crystal & space group & functional & remark & mean atomic volume [Å3/atom] \\
\hline
orthorhombic Br2 O1 Te1 & Pca21, No. 29 & r2SCAN+D3(BJ) & doubtful: it relaxed to a cell whose proportions differ from the given one's by over 8% & 26 \\
orthorhombic Cd1 Pd6 V3 Zn2 & Cmmm, No. 65 & HSE06 & - & 14 \\